{"compound": "Ti3NbAl2(01-12) surface", "space_group": "P-3m1, trigonal", "method": "r²SCAN+rVV10", "surface energy σ [J m⁻²]": 2.44}
{"compound": "Ag5BiO4", "space_group": "P2_1/c, monoclinic", "system": "wavelength: 248, thickness: 2000, diameter: 50, bias: 3, gap: HSE06, bands: semilocal", "method": "HSE06, with r²SCAN's spin-orbit correction", "calculated energy gap of the photodiode's absorbing layer [eV]": 2.49}
{"compound": "Mg2In2SeS4", "space_group": "P-3m1, trigonal", "method": "rev-vdW-DF2", "net magnetic moment μ [μ_B/atom]": 0.00}
{"compound": "Co2FeGa", "space_group": "Fm-3m, cubic", "method": "DFT (r2SCAN)", "transparency bandwidth above the lowest plasmon energy [eV]": 0.00, "bandwidth of hyperbolic dispersion [eV]": 0.00, "CIE 1976 a,b chroma": 15, "L* colour parameter": 86, "redness (a*)": -10, "CIE 1976 colour parameter b*": 12}
{"compound": "hR24-WB3", "method": "r²SCAN, from the Fermi surface", "average plasma frequency ω_p [eV]": 3.21}
{"compound": "Mg2AsN3", "space_group": "Cmc2_1, orthorhombic", "method": "HSE06 with spin-orbit coupling", "spin splitting at the bottom of the conduction band with the HSE06 hybrid functional [meV]": 0.000, "HSE06+SOC band gap [eV]": 3.95, "VBM spin splitting (HSE06) [meV]": 0.000, "CBM k-linear spin-splitting strength (HSE06+SOC) [eV Å]": 0.01, "HSE06 lowest direct band gap minus fundamental band gap, both including spin–orbit coupling [eV]": 0.10, "valley splitting at the valence band maximum (HSE06) [meV]": 0.000}
{"compound": "Ti5ON4", "space_group": "Immm, orthorhombic", "method": "DFT (r2SCAN)", "atomic volume [Å^3/atom]": 9.5}
{"compound": "Li5AsS4Br2", "space_group": "Amm2", "method": "DFT (r2SCAN)", "calculated Kane energy parameter of the lowest vertical band-to-band transition [eV]": 0.00}
{"compound": "LuTiSbO6", "space_group": "P312", "method": "hybrid DFT (HSE06)", "calculated direct gap E_g^dir [eV]": 4.76, "density [g/cm^3]": 6.69, "energy relative to competing phases [meV atom⁻¹]": 22}
{"compound": "Li8As2Te", "space_group": "Immm, orthorhombic", "method": "DFT (r2SCAN)", "G [GPa]": 31, "Young's modulus E [GPa]": 71}
{"compound": "KScH2As2O8", "space_group": "C2/c", "method": "r²SCAN+rVV10", "calculated band-gap energy [eV]": 4.83}
{"compound": "B2 YCd", "method": "linear response in PBEsol", "total EPC strength": 0.41}
{"compound": "ZnAlSbTe", "space_group": "Pmn21", "system": "temperature: 300, grain: 20", "method": "DFT (r2SCAN)", "lattice thermal conductivity along the most conductive direction at 300 K (BTE, r2SCAN) [W m⁻¹ K⁻¹]": 14.98, "mean κ_lat at 300 K with no phonon–isotope scattering (r2SCAN phonon BTE) [W m⁻¹ K⁻¹]": 14.79, "four-phonon scattering fraction for heat-carrying modes at 300 K from the Boltzmann transport equation with r2SCAN [%]": 13.9, "phonon mean-free-path at a normalised accumulated thermal conductivity of 0.5 at 300 K (Peierls–Boltzmann equation, r²SCAN) [nm]": 204.3, "lattice thermal conductivity along the a axis at 300 K from the Boltzmann transport equation with r2SCAN [W m⁻¹ K⁻¹]": 14.98, "κ_L along b at 300 K (r2SCAN, phonon BTE) [W m⁻¹ K⁻¹]": 14.16}
{"compound": "La4Pt2Bi", "space_group": "Cmcm, orthorhombic", "method": "r²SCAN+rVV10, from the Fermi surface", "average plasma frequency ω_p [eV]": 2.13}
{"compound": "Ba2Ge3O8", "space_group": "P2_1/c, monoclinic", "method": "r²SCAN0", "atomic volume [Å^3/atom]": 16.8}
{"compound": "Ti2InN", "space_group": "P63/mmc", "method": "anisotropic Eliashberg theory in r²SCAN", "Tc within anisotropic Migdal-Eliashberg theory at the r2SCAN level [K]": 1.9, "lab value": "superconducting temperature = 7.3 K (Cr2AlC type, polycrystal, resistivity)"}
{"compound": "CaVO2", "space_group": "C2/m, monoclinic", "method": "r²SCAN+U", "G [GPa]": 93, "Young's modulus E [GPa]": 230}
{"compound": "LiAg6Cd", "space_group": "P4/mmm", "method": "r²SCAN, with independent particles", "imaginary part of the film's refractive index at 193 nm": 1.23, "n (film, λ = 193 nm)": 0.94, "thickness for OD 3 at 193 nm [nm]": 91}
{"compound": "FeCrTeO6", "space_group": "P-42_1m, tetragonal", "system": "temperature: 300", "method": "DFT (r2SCAN)", "remark": "without scattering by spins", "lattice thermal conductivity along the most conductive direction at 300 K (BTE, r2SCAN) [W m⁻¹ K⁻¹]": 20.69, "mean κ_lat at 300 K with no phonon–isotope scattering (r2SCAN phonon BTE) [W m⁻¹ K⁻¹]": 20.41, "lattice thermal conductivity along the a axis at 300 K from the Boltzmann transport equation with r2SCAN [W m⁻¹ K⁻¹]": 19.82, "κ_L along b at 300 K (r2SCAN, phonon BTE) [W m⁻¹ K⁻¹]": 19.82, "r2SCAN BTE lattice thermal conductivity along c at 300 K [W m⁻¹ K⁻¹]": 20.69}
{"compound": "La4P3S", "space_group": "Cmmm, orthorhombic", "method": "DFT (r2SCAN)", "enthalpy of formation [eV/atom]": -2.03}
{"compound": "Hf2Ta2Rh", "space_group": "I4/mmm", "method": "DFT (r2SCAN)", "second-highest principal plasma energy divided by the highest": 1, "solar absorptance of a flat surface [%]": 37, "luminous transmittance in daylight (200 nm film) [%]": 0.00, "−ε′/ε″ (555 nm)": 0.03, "optical reflectivity at a wavelength of 555 nm [%]": 53, "polarised reflectance contrast ΔR at 555 nm [points]": 2}
{"compound": "Li3VO4", "space_group": "Pmn21", "system": "carriers: both", "method": "hybrid DFT (HSE06)", "minimum vertical separation between the two highest valence bands near the VBM (HSE06) [eV]": 0.00, "HSE06 mean effective mass m* of the heavier charge carrier [m_0]": 16.08}
{"compound": "Ca2Hf3O8", "space_group": "C2/m, monoclinic", "method": "PBE0, of the electrons alone, at long wavelengths", "birefringence magnitude": 0.166, "n": 1.841}
{"compound": "β-SeO2", "space_group": "Pmc2_1, orthorhombic", "method": "r²SCAN+rVV10", "density [g/cm^3]": 4.41, "energy relative to competing phases [meV atom⁻¹]": -194, "cohesive energy E_c [eV/atom]": 3.55, "lab value": "SeO2 (selenolite, P42/mbc): density = 4.16 g/cm³ (calculated from X-ray cell)"}
{"compound": "SrTe3O8", "space_group": "P4_2/m, tetragonal", "method": "evGW0 from r²SCAN", "lowest direct quasiparticle bandgap at the evGW₀ level [eV]": 4.64}
{"compound": "CoRu8", "space_group": "I4/mmm, tetragonal", "method": "DFT (r2SCAN)", "enthalpy of formation [eV/atom]": 0.16}
{"compound": "kagome-staircase Mn3V2O8", "method": "r²SCAN+DMFT at 600 K with no U on the anions, paramagnetic, at long wavelengths", "long-wavelength refractive index from DMFT": 2.30}
{"compound": "hexagonal Co2Ge", "space_group": "P63/mmc", "method": "r²SCAN+rVV10", "atomic volume [Å^3/atom]": 11.4}
{"compound": "ZnFeGaO4", "space_group": "Imma, orthorhombic", "method": "DFT (r2SCAN)", "atomic volume [Å^3/atom]": 10.6}
{"compound": "rock-salt ScSe", "space_group": "Fm-3m", "system": "spin-orbit: if heavy", "method": "r²SCAN with the coupling to phonons", "electronic heat capacity coefficient calculated with r2SCAN, after any correction for spin-orbit interaction [mJ/(mol K²)]": 6.94}
{"compound": "As2Te2S", "space_group": "R-3m, rhombohedral", "method": "HSE06+D3", "net magnetic moment μ [μ_B/atom]": 0.00}
{"compound": "ordered Mg1.5Hg0.5Pt", "space_group": "P4/mmm, tetragonal", "method": "DFT (r2SCAN)", "ρ_ph(300 K) along the most conductive axis [uOhm cm]": 5.22}